Simulation summary

compound; symmetry; system; theory; remark; Bader charge on Mo for defect charge state q = +1 [e]
tetragonal BaTiO3; P4mm; Mo on Ba's site; DFT-r2SCAN; the perfect host is probably unstable at 0 K; 1.87